When a substitutional tantalum impurity at the titanium site (Ta_Ti) in tetragonal Ti4O5 in I4/m, tetragonal (25% Ta doping) is calculated with LAK, the density of states within about 0.4 eV of the Fermi energy is 0.393 states/eV per atom.